Computed values

Q: What does RPBE on rescaled PBEsol geometries give for the hexagonal Ru (30-34) surface [P6_3/mmc] (unreconstructed stepped surface, (10-11) terraces with closely spaced top two planes, PBEsol minimum-energy edge termination with 7-fold coordinated Ru as its least coordinated atom) (remark: not checked against measurements)?
A: The E_surf is 2.77 J m-2.

Q: What does HSE06 on r²SCAN+rVV10 geometries give for a freestanding Hf0.5Zr0.5O2 membrane with (001) faces and 6 cation layers, derived from the monoclinic P21/c polymorph (cations ordered in alternating Hf and Zr planes, 3 H2O per surface, in-plane cell area 27 Å²) (remark: the same calculation in r2SCAN+rVV10 missed its lab check)?
A: The E_surf (mean of both faces, relative to the crystal and free H2O at 0 K) is -0.24 J m-2 and the binding energy per adsorbed H2O relative to the pristine film (negative for favorable binding) is -0.984 eV.